Formula, Space group, Case, Theory, Theoretical bandgap energy [eV]
C6H6S4, P21, -, HSE06+D3, 2.32
C3H3BrN2S3, P21/m, -, HSE06+D3(BJ), 2.32
ordered MoS0.5Se0.5Te, R3m, -, HSE03+SOC, 0.70
Sr3MnN3, P63/m, ferromagnetic order, mBEEF, 0.00
PbZn7S7Se, P3m1, -, B3PW91, 1.56
TiSn3S7Se, R3m, -1% [0001] uniaxial strain, PBEsol+DMFT, 0.72
NO2, P-1, at 3 GPa, rVV10, 2.01
NaCaScF6, P3, in the unit cell of NaCaYF6, DD-r2SCANH, 11.70